Simulation summary

With DFT (r2SCAN), we obtain for IrRh$_2$Cr in Ama2 a principal EFG component V$_{zz}$ at the Ir site of 2.97 ×10²¹ V/m², a η of the EFG at Ir of 0.74, a magnitude of e²qQ/h at the Ir site of 58.5 MHz and a highest NQR transition frequency for Ir of 31.8 MHz.
Calculations on chromium antimonate (CrSbO$_4$) in Cmmm with r²SCAN with spin–orbit coupling yield a local orbital moment on Cr for spin quantisation along the c axis of -0.027 Bohr magnetons and an orbital moment of Cr with magnetisation in the [0.91 1 0] direction of -0.026 Bohr magnetons.